| formula | space group | system | method | remark | result |
|---|---|---|---|---|---|
| hexagonal Ba3Sr3AuIn2 | P-62m | 197Au Mössbauer effect | r2SCAN | - | quadrupole splitting (Au) 1.95 mm/s; field gradient Vzz (Au) 18.4 ×10²¹ V/m²; field gradient's asymmetry (Au) 0.00 |
| monoclinic Sr2V2O7 (strontium pyrovanadate) | C2/m | silicon atom occupying a vanadium lattice site (Si_V), in the growth that favours it most | r²SCAN with HSE06 band edges | further charges may be stable | formation energy with Fermi level in mid gap 1.61 eV |
| orthorhombic BaAl2Si3O4N4 | Cmc2_1 | electron carriers | r²SCAN + spin-orbit coupling | - | Seebeck coefficient at 300 K (doping 1e+21 per cm³) -22 μV/K |
| orthorhombic GaAsO4 (gallium arsenate) | C222_1 | at 300 K | r2SCAN | - | frequency below which heat is carried in 100 nm grains (90%) 140 cm-1 |